Simulation summary

With LAK, we obtain for K3NaAg2SbBi (space group Imm2) (remark: doubtful: it includes the strain energy of another functional's geometry) a total energy with respect to the Pm configuration with 48% unlike-atom pairs of 0.325 meV/atom.